compound; space group; method; atomic volume [Å³ per atom]
Sr3In2O5Se; P4/mmm; SevenNet-0 (machine-learned potential); 18.1